Computed values

DD-PBE0 on HSE06 geometries run on diamond (C), O-Al pair (O_C–Al_C), charge -2, spin 1/2, about C1 symmetry, nucleus: C with 1 O at 1.29 Å and 3 C at 1.50 to 1.53 Å, 3.0 Å from the atom with the most spin finished: isotropic HFCC for ¹³C = 26.1 MHz, anisotropic ¹³C HFC A_aniso (A∥ = A_iso + 2A_aniso) = 4.38 MHz, atomic spin population (Voronoi partitioning) = 0.028 electrons
hybrid DFT (HSE06) run on 3C-SiC (F-43m), Ag on Si's site, 3C polytype, charge +1, spin 1, about C3v symmetry, nucleus: C with 4 Si at 1.88 to 1.89 Å, 2.91 Å from the atom with the most spin, mean of 6 alike finished: isotropic HFCC for ¹³C = 6.95 MHz, anisotropic ¹³C HFC A_aniso (A∥ = A_iso + 2A_aniso) = 2.28 MHz, atomic spin population (Voronoi partitioning) = 0.040 electrons, site-projected net spin of s character (PAW sphere) = 0.003 electrons, integrated p spin density inside the atomic PAW sphere = 0.024 electrons